Relaxed structures from a DFT study of OH adsorbed on fluorinated α-Al2O3(0001), with 5.1 terminal F and 5.1 bridging F per nm²

They can include metastable forms and reference structures, such as a clean host or a free molecule. Learned potentials proposed many of the starting structures, and made any amorphous part.

A slab (Al56F28HO71, net moment 1 μB), relaxed in r2SCAN+rVV10 with the first 42 atoms held:
156
Lattice="12.5758 0 0 -6.2879 10.891 0 0 0 28" pbc="T T F"
F 8.126 1.446 5.001
F 3.639 3.002 5.001
F -0.848 4.56 5
F 7.23 6.113 5.001
F 2.74 7.672 5
F -1.755 9.225 5
F 6.331 10.783 5
Al 0.031 0.167 6.603
Al 8.114 1.724 6.604
Al 3.624 3.28 6.603
Al -0.867 4.836 6.604
Al 7.217 6.391 6.604
Al 2.726 7.947 6.604
Al -1.766 9.503 6.603
F 8.436 0.029 7.319
F 3.944 1.585 7.319
F -0.547 3.14 7.318
F 7.538 4.697 7.318
F 3.046 6.253 7.318
F -1.444 7.808 7.318
F 6.639 9.364 7.318
O 11.106 0.622 7.385
O 1.325 1.072 7.357
O 6.614 2.178 7.385
O 9.409 2.628 7.357
O 2.123 3.734 7.385
O 4.918 4.184 7.357
O -2.368 5.29 7.385
O 0.427 5.74 7.357
O 5.716 6.846 7.385
O -4.065 7.295 7.357
O 1.225 8.402 7.385
O 4.02 8.852 7.357
O -3.267 9.957 7.385
O -0.472 10.407 7.357
Al 5.508 1.033 8.221
Al 1.017 2.589 8.221
Al 9.102 4.145 8.221
Al 4.61 5.701 8.221
Al 0.118 7.257 8.221
Al -4.372 8.813 8.221
Al 3.712 10.369 8.221
Al 2.662 0.47 8.543
Al 10.747 2.025 8.543
Al 6.256 3.581 8.542
Al 1.763 5.136 8.543
Al -2.727 6.693 8.542
Al 5.358 8.251 8.54
Al 0.867 9.806 8.542
O 4.288 0.111 9.469
O 6.812 0.528 9.486
O 9.611 0.9 9.466
O -0.201 1.667 9.468
O 2.322 2.082 9.489
O 5.119 2.457 9.468
O 7.881 3.224 9.465
O 10.407 3.639 9.486
O 0.627 4.011 9.471
O 3.39 4.776 9.469
O 5.914 5.192 9.487
O 8.712 5.568 9.467
O -1.101 6.333 9.47
O 1.423 6.749 9.487
O 4.221 7.122 9.465
O 6.985 7.889 9.467
O -3.067 8.305 9.489
O -0.272 8.679 9.467
O 2.493 9.445 9.464
O 5.019 9.86 9.486
O -4.762 10.235 9.468
Al 0.013 0.011 10.298
Al 8.1 1.567 10.299
Al 3.607 3.119 10.295
Al -0.885 4.674 10.299
Al 7.201 6.233 10.292
Al 2.711 7.792 10.287
Al -1.781 9.347 10.295
Al 5.381 1.031 10.821
Al 0.877 2.586 10.828
Al 8.971 4.14 10.819
Al 4.477 5.697 10.817
Al -0.016 7.253 10.819
Al -4.503 8.81 10.819
Al 3.58 10.37 10.823
O 8.35 0.14 11.635
O 11.163 0.51 11.623
O 6.664 2.069 11.633
O 9.185 2.493 11.64
O 2.17 3.628 11.636
O -2.321 5.183 11.631
O 2.964 6.361 11.646
O 5.765 6.735 11.624
O 1.268 8.297 11.625
O 3.796 8.71 11.643
O -3.218 9.849 11.631
O 1.106 0.929 11.652
O 3.868 1.697 11.653
O -0.634 3.245 11.663
O 4.696 4.043 11.654
O 7.458 4.807 11.651
O 0.204 5.596 11.651
O 8.291 7.154 11.651
O -1.525 7.918 11.655
O 6.564 9.473 11.653
O -0.694 10.265 11.651
Al 2.729 0.572 12.578
Al 10.79 2.105 12.612
Al 6.329 3.673 12.577
Al 1.828 5.239 12.578
Al -2.66 6.791 12.582
Al 5.424 8.35 12.569
Al 0.94 9.916 12.577
Al 12.452 0.008 12.893
Al 7.993 1.555 12.9
Al 3.481 3.12 12.891
Al -1.018 4.666 12.891
Al 7.074 6.225 12.883
Al 2.569 7.795 12.873
Al -1.911 9.342 12.89
O 6.862 0.423 13.733
F 9.559 1.03 13.727
O 2.376 1.979 13.737
O 10.454 3.539 13.749
O 5.966 5.085 13.738
O 1.477 6.647 13.733
O -3.021 8.202 13.743
O 5.077 9.748 13.745
O -0.412 1.522 13.768
F 5.044 2.571 13.808
O 7.662 3.076 13.763
F 0.556 4.129 13.81
O 3.175 4.636 13.776
F 8.637 5.681 13.803
O -1.318 6.188 13.762
F 4.151 7.239 13.755
O 6.759 7.735 13.759
F -0.351 8.791 13.811
O 2.27 9.309 13.755
F -4.835 10.347 13.806
O -2.219 10.857 13.763
Al 5.363 0.875 14.509
Al 0.874 2.432 14.514
Al 8.95 3.981 14.522
Al 4.468 5.564 14.491
Al -0.026 7.098 14.511
Al -4.53 8.653 14.501
Al 3.598 10.034 14.655
O 3.651 8.691 16.021
F 9.838 0.054 16.062
F 5.341 1.141 16.117
F 0.874 2.697 16.122
F 8.909 4.275 16.125
F 4.475 6.021 16.068
F -0.031 7.359 16.119
F -4.64 8.903 16.112
H 4.442 8.505 16.559

A slab (Al56F28HO71, net moment 1 μB), relaxed in r2SCAN+rVV10 with the first 42 atoms held:
156
Lattice="12.5758 0 0 -6.2879 10.891 0 0 0 28" pbc="T T F"
F 8.126 1.446 5.001
F 3.639 3.002 5.001
F -0.848 4.56 5
F 7.23 6.113 5.001
F 2.74 7.672 5
F -1.755 9.225 5
F 6.331 10.783 5
Al 0.031 0.167 6.603
Al 8.114 1.724 6.604
Al 3.624 3.28 6.603
Al -0.867 4.836 6.604
Al 7.217 6.391 6.604
Al 2.726 7.947 6.604
Al -1.766 9.503 6.603
F 8.436 0.029 7.319
F 3.944 1.585 7.319
F -0.547 3.14 7.318
F 7.538 4.697 7.318
F 3.046 6.253 7.318
F -1.444 7.808 7.318
F 6.639 9.364 7.318
O 11.106 0.622 7.385
O 1.325 1.072 7.357
O 6.614 2.178 7.385
O 9.409 2.628 7.357
O 2.123 3.734 7.385
O 4.918 4.184 7.357
O -2.368 5.29 7.385
O 0.427 5.74 7.357
O 5.716 6.846 7.385
O -4.065 7.295 7.357
O 1.225 8.402 7.385
O 4.02 8.852 7.357
O -3.267 9.957 7.385
O -0.472 10.407 7.357
Al 5.508 1.033 8.221
Al 1.017 2.589 8.221
Al 9.102 4.145 8.221
Al 4.61 5.701 8.221
Al 0.118 7.257 8.221
Al -4.372 8.813 8.221
Al 3.712 10.369 8.221
Al 2.663 0.471 8.541
Al 10.748 2.027 8.542
Al 6.255 3.582 8.544
Al 1.764 5.137 8.544
Al -2.726 6.692 8.542
Al 5.356 8.248 8.543
Al 0.867 9.805 8.542
O 4.29 0.109 9.467
O 6.814 0.526 9.489
O 9.61 0.9 9.467
O -0.202 1.666 9.464
O 2.324 2.08 9.486
O 5.119 2.455 9.468
O 7.882 3.222 9.469
O 10.405 3.639 9.486
O 0.628 4.011 9.466
O 3.392 4.779 9.468
O 5.915 5.194 9.489
O 8.712 5.568 9.468
O -1.102 6.335 9.465
O 1.424 6.751 9.486
O 4.22 7.123 9.471
O 6.984 7.888 9.469
O -3.068 8.304 9.487
O -0.27 8.68 9.467
O 2.493 9.444 9.47
O 5.017 9.861 9.487
O -4.761 10.234 9.465
Al 0.016 0.012 10.287
Al 8.1 1.567 10.295
Al 3.605 3.123 10.298
Al -0.883 4.679 10.299
Al 7.2 6.231 10.295
Al 2.708 7.786 10.299
Al -1.782 9.344 10.292
Al 5.378 1.031 10.819
Al 0.885 2.59 10.823
Al 8.974 4.143 10.821
Al 4.47 5.697 10.828
Al -0.012 7.252 10.819
Al -4.506 8.808 10.817
Al 3.578 10.364 10.819
O 11.149 0.517 11.625
O 1.102 0.931 11.643
O 6.663 2.07 11.631
O -0.633 3.252 11.635
O 2.18 3.621 11.623
O -2.318 5.18 11.633
O 0.203 5.605 11.64
O 5.763 6.739 11.636
O 1.272 8.294 11.631
O 6.557 9.473 11.646
O -3.217 9.847 11.624
O 8.356 0.139 11.655
O 3.869 1.693 11.653
O 9.187 2.485 11.651
O 4.699 4.041 11.652
O 7.461 4.809 11.652
O 2.959 6.356 11.663
O 8.289 7.155 11.654
O -1.525 7.918 11.651
O 3.797 8.708 11.651
O -0.692 10.265 11.651
Al 2.729 0.571 12.569
Al 10.821 2.136 12.577
Al 6.322 3.684 12.578
Al 1.808 5.217 12.613
Al -2.654 6.785 12.577
Al 5.421 8.351 12.578
Al 0.934 9.903 12.582
Al 12.45 0.015 12.873
Al 7.97 1.563 12.89
Al 3.469 3.119 12.893
Al -0.99 4.666 12.9
Al 7.074 6.232 12.891
Al 2.575 7.778 12.891
Al -1.909 9.336 12.883
O 6.86 0.422 13.742
O 2.382 1.969 13.745
O 10.455 3.534 13.733
F 0.576 4.141 13.727
O 5.969 5.091 13.737
O 1.471 6.65 13.749
O -3.016 8.196 13.738
O 5.07 9.759 13.733
F 9.53 1.012 13.811
O -0.425 1.53 13.755
F 5.046 2.567 13.806
O 7.662 3.077 13.764
O 3.181 4.633 13.768
F 8.637 5.682 13.808
O -1.321 6.188 13.764
F 4.149 7.24 13.81
O 6.768 7.747 13.776
F -0.346 8.792 13.803
O 2.275 9.3 13.762
F -4.832 10.351 13.756
O -2.224 10.846 13.759
Al 5.351 0.874 14.501
Al 8.956 3.987 14.51
Al 4.467 5.544 14.514
Al -0.032 7.093 14.522
Al -4.515 8.676 14.491
Al 3.567 10.21 14.511
Al 0.903 2.254 14.655
O 0.953 0.907 16.018
F 5.242 1.124 16.112
F 0.852 3.162 16.064
F 8.933 4.253 16.118
F 4.467 5.809 16.122
F -0.074 7.386 16.125
F -4.508 9.132 16.068
F 3.562 10.471 16.12
H 1.738 0.72 16.564

A slab (Al56F28HO71, net moment 1 μB), relaxed in r2SCAN+rVV10 with the first 42 atoms held:
156
Lattice="12.5758 0 0 -6.2879 10.891 0 0 0 28" pbc="T T F"
F 8.126 1.446 5.001
F 3.639 3.002 5.001
F -0.848 4.56 5
F 7.23 6.113 5.001
F 2.74 7.672 5
F -1.755 9.225 5
F 6.331 10.783 5
Al 0.031 0.167 6.603
Al 8.114 1.724 6.604
Al 3.624 3.28 6.603
Al -0.867 4.836 6.604
Al 7.217 6.391 6.604
Al 2.726 7.947 6.604
Al -1.766 9.503 6.603
F 8.436 0.029 7.319
F 3.944 1.585 7.319
F -0.547 3.14 7.318
F 7.538 4.697 7.318
F 3.046 6.253 7.318
F -1.444 7.808 7.318
F 6.639 9.364 7.318
O 11.106 0.622 7.385
O 1.325 1.072 7.357
O 6.614 2.178 7.385
O 9.409 2.628 7.357
O 2.123 3.734 7.385
O 4.918 4.184 7.357
O -2.368 5.29 7.385
O 0.427 5.74 7.357
O 5.716 6.846 7.385
O -4.065 7.295 7.357
O 1.225 8.402 7.385
O 4.02 8.852 7.357
O -3.267 9.957 7.385
O -0.472 10.407 7.357
Al 5.508 1.033 8.221
Al 1.017 2.589 8.221
Al 9.102 4.145 8.221
Al 4.61 5.701 8.221
Al 0.118 7.257 8.221
Al -4.372 8.813 8.221
Al 3.712 10.369 8.221
Al 2.663 0.47 8.542
Al 10.748 2.026 8.541
Al 6.255 3.581 8.543
Al 1.764 5.137 8.542
Al -2.727 6.694 8.542
Al 5.358 8.25 8.542
Al 0.865 9.805 8.543
O 4.29 0.111 9.466
O 6.814 0.525 9.488
O 9.61 0.9 9.467
O -0.204 1.668 9.465
O 2.322 2.083 9.486
O 5.118 2.456 9.469
O 7.882 3.221 9.469
O 10.406 3.638 9.489
O 0.627 4.013 9.467
O 3.391 4.777 9.469
O 5.915 5.193 9.487
O 8.712 5.567 9.467
O -1.1 6.333 9.469
O 1.424 6.75 9.489
O 4.22 7.123 9.466
O 6.985 7.888 9.466
O -3.066 8.303 9.486
O -0.271 8.679 9.469
O 2.492 9.446 9.469
O 5.015 9.862 9.486
O -4.761 10.235 9.464
Al 0.016 0.011 10.294
Al 8.098 1.565 10.294
Al 3.607 3.119 10.297
Al -0.884 4.678 10.296
Al 7.202 6.234 10.293
Al 2.71 7.79 10.294
Al -1.784 9.347 10.297
Al 5.369 1.03 10.824
Al 0.885 2.586 10.818
Al 8.97 4.142 10.821
Al 4.477 5.696 10.818
Al -0.015 7.255 10.821
Al -4.503 8.811 10.824
Al 3.582 10.367 10.82
O 11.154 0.513 11.631
O 1.1 0.936 11.639
O 6.66 2.069 11.63
O 2.168 3.629 11.631
O 4.694 4.04 11.65
O 7.457 4.806 11.649
O -2.321 5.184 11.63
O 5.762 6.737 11.625
O 1.273 8.294 11.631
O 6.556 9.475 11.633
O -3.21 9.85 11.617
O 8.359 0.139 11.654
O 3.858 1.691 11.658
O 9.188 2.484 11.651
O -0.624 3.253 11.653
O 0.204 5.598 11.653
O 2.967 6.363 11.652
O 8.288 7.153 11.651
O -1.524 7.918 11.655
O 3.797 8.71 11.651
O -0.692 10.266 11.651
Al 2.71 0.554 12.601
Al 10.819 2.122 12.575
Al 6.321 3.681 12.577
Al 1.832 5.239 12.577
Al -2.662 6.799 12.584
Al 5.432 8.354 12.57
Al 0.93 9.906 12.579
Al 12.482 -0.001 12.889
Al 7.969 1.564 12.889
Al 3.474 3.113 12.889
Al -1.018 4.674 12.89
Al 7.065 6.23 12.885
Al 2.579 7.786 12.889
Al -1.921 9.347 12.89
O 6.865 0.423 13.737
O 2.367 1.982 13.74
O 10.452 3.53 13.733
O 5.96 5.087 13.732
O 1.469 6.644 13.735
O -3.021 8.215 13.737
O 5.072 9.756 13.73
F -4.811 10.361 13.732
F 9.529 1.009 13.822
O -0.425 1.516 13.76
F 5.043 2.571 13.809
O 7.661 3.079 13.761
F 0.545 4.122 13.822
O 3.169 4.632 13.764
F 8.635 5.677 13.799
O -1.324 6.188 13.765
F 4.138 7.237 13.806
O 6.75 7.747 13.755
F -0.346 8.795 13.804
O 2.272 9.301 13.766
O -2.213 10.86 13.767
Al 5.364 0.878 14.512
Al 0.863 2.426 14.511
Al 8.952 3.987 14.515
Al 4.461 5.545 14.509
Al -0.032 7.101 14.511
Al 3.571 10.208 14.501
Al -4.502 8.473 14.651
F -4.296 7.476 16.042
F 5.342 1.13 16.123
F 0.842 2.616 16.131
F 8.944 4.211 16.127
F 4.456 5.835 16.114
F -0.044 7.375 16.118
O -4.782 9.553 16.12
F 3.643 10.415 16.119
H 7.048 9.391 16.723

A slab (Al56F28HO71, net moment 1 μB), relaxed in r2SCAN+rVV10 with the first 42 atoms held:
156
Lattice="12.5758 0 0 -6.2879 10.891 0 0 0 28" pbc="T T F"
F 8.126 1.446 5.001
F 3.639 3.002 5.001
F -0.848 4.56 5
F 7.23 6.113 5.001
F 2.74 7.672 5
F -1.755 9.225 5
F 6.331 10.783 5
Al 0.031 0.167 6.603
Al 8.114 1.724 6.604
Al 3.624 3.28 6.603
Al -0.867 4.836 6.604
Al 7.217 6.391 6.604
Al 2.726 7.947 6.604
Al -1.766 9.503 6.603
F 8.436 0.029 7.319
F 3.944 1.585 7.319
F -0.547 3.14 7.318
F 7.538 4.697 7.318
F 3.046 6.253 7.318
F -1.444 7.808 7.318
F 6.639 9.364 7.318
O 11.106 0.622 7.385
O 1.325 1.072 7.357
O 6.614 2.178 7.385
O 9.409 2.628 7.357
O 2.123 3.734 7.385
O 4.918 4.184 7.357
O -2.368 5.29 7.385
O 0.427 5.74 7.357
O 5.716 6.846 7.385
O -4.065 7.295 7.357
O 1.225 8.402 7.385
O 4.02 8.852 7.357
O -3.267 9.957 7.385
O -0.472 10.407 7.357
Al 5.508 1.033 8.221
Al 1.017 2.589 8.221
Al 9.102 4.145 8.221
Al 4.61 5.701 8.221
Al 0.118 7.257 8.221
Al -4.372 8.813 8.221
Al 3.712 10.369 8.221
Al 10.747 2.021 8.543
Al 6.253 3.576 8.542
Al 1.767 5.138 8.543
Al -2.719 6.701 8.532
Al 5.356 8.256 8.54
Al 0.865 9.805 8.549
Al 2.66 0.468 8.553
O 8.721 5.564 9.444
O 6.978 7.899 9.447
O 4.284 0.105 9.482
O 6.81 0.522 9.492
O 9.612 0.901 9.476
O -0.206 1.67 9.468
O 2.323 2.084 9.485
O 5.118 2.452 9.475
O 7.885 3.209 9.463
O 10.408 3.629 9.481
O 0.629 4.013 9.468
O 3.39 4.779 9.467
O 5.91 5.199 9.47
O -1.093 6.336 9.461
O 1.428 6.754 9.489
O 4.221 7.127 9.465
O -3.061 8.309 9.483
O -0.269 8.68 9.474
O 2.495 9.448 9.472
O 5.019 9.867 9.497
O -4.762 10.236 9.484
Al 7.209 6.242 10.232
Al 0.012 0.022 10.326
Al 8.095 1.551 10.306
Al 3.602 3.116 10.3
Al -0.881 4.675 10.281
Al 2.717 7.798 10.299
Al -1.781 9.344 10.322
Al 5.357 1.022 10.843
Al 0.885 2.586 10.827
Al 8.968 4.129 10.798
Al 4.474 5.704 10.812
Al 0.001 7.26 10.818
Al -4.514 8.824 10.83
Al 3.592 10.367 10.837
O 1.093 0.952 11.641
O 6.668 2.065 11.642
O 2.172 3.633 11.632
O 4.692 4.04 11.634
O 7.417 4.79 11.552
O -2.281 5.163 11.563
O 0.221 5.601 11.646
O 5.755 6.753 11.623
O 8.281 7.154 11.579
O 1.275 8.303 11.637
O 8.363 0.152 11.663
O 11.158 0.512 11.66
O 3.85 1.68 11.68
O 9.186 2.498 11.668
O -0.629 3.25 11.664
O 2.973 6.371 11.653
O -1.521 7.915 11.652
O 3.807 8.712 11.666
O 6.564 9.462 11.677
O -3.22 9.816 11.672
O -0.696 10.264 11.67
Al 6.318 3.676 12.527
Al -2.657 6.751 12.487
Al 10.808 2.127 12.607
Al 1.846 5.244 12.581
Al 5.462 8.348 12.631
Al 0.929 9.927 12.586
Al 2.68 0.541 12.677
Al 7.073 6.189 12.776
Al 12.5 0.005 12.949
Al 7.988 1.594 12.927
Al 3.481 3.113 12.89
Al -0.992 4.671 12.87
Al 2.592 7.805 12.887
Al -1.963 9.303 12.95
F 8.715 5.609 13.419
O 7.716 3.183 13.739
O 10.399 3.607 13.748
O 5.987 5.07 13.693
O -1.3 6.189 13.727
O 1.493 6.654 13.74
O 6.875 0.452 13.757
F 9.55 1.027 13.817
O -0.439 1.565 13.781
O 2.384 2.02 13.771
F 5.068 2.573 13.798
F 0.554 4.135 13.811
O 3.195 4.646 13.756
F 4.178 7.24 13.809
O 6.855 7.608 13.824
O -3.014 8.051 13.78
F -0.36 8.786 13.828
O 2.274 9.314 13.769
O 5.083 9.741 13.768
F -4.821 10.52 13.751
O -2.204 10.835 13.8
Al 5.361 0.877 14.532
Al 0.877 2.435 14.546
Al 4.499 5.539 14.494
Al -0.018 7.093 14.501
Al 3.575 10.211 14.531
Al 8.918 4.17 14.723
Al -4.318 7.646 14.96
O 8.527 5.898 15.603
F 5.351 1.191 16.13
F 0.837 2.749 16.143
F 4.578 5.796 16.102
F -0.113 7.301 16.115
F 3.54 10.433 16.141
F 9.079 3.36 16.156
F -4.426 8.627 16.263
H 8.488 5.816 16.565
